DFT results

1. Ga2 Mg1 O6 Te1 (space group C2/c, #15): r2SCAN 44 component of the elastic stiffness tensor in Voigt notation 70.1 GPa, 55 component of the elastic stiffness tensor in Voigt notation 55.5 GPa, 66 component of the elastic stiffness tensor in Voigt notation 43.0 GPa, 15 component of the elastic stiffness tensor in Voigt notation -2.1 GPa, 25 component of the elastic stiffness tensor in Voigt notation 21.3 GPa, 35 component of the elastic stiffness tensor in Voigt notation 15.2 GPa
2. Ga1 Sm1 (space group Cmcm, #63): r2SCAN electronic DOS at the Fermi energy 0.68 per eV per atom